DFT results

Calculations on monoclinic Nb6C5 with GGA-PBE yield an electronic density of states near the Fermi level (within about 0.4 eV) of 0.339 states/eV per atom. With GGA-PBE, we obtain for Pt(Mn)⁰ in L12 MnPt3 (simulation box of 32 atoms) an electronic density of states near the Fermi level (within about 0.4 eV) of 0.939 states/eV per atom, a spin polarization near the Fermi level of 17.90 %, a net μ_spin per cell of 29.95 μ_B and a maximum spin magnetic moment on a single atom of 3.833 μ_B. With r²SCAN, we obtain for As(Ge) in hexagonal LaRu3GeSi (P-6c2) (25% As doping) (remark: doubtful: the cell's symmetry or starting geometry may have kept it from a lower structure) an electronic density of states near the Fermi level (within about 0.4 eV) of 0.769 states/eV per atom. With GGA-PBE, we obtain for InNa3O2 (Pmmm) an electronic density of states near the Fermi level (within about 0.4 eV) of 0.252 states/eV per atom.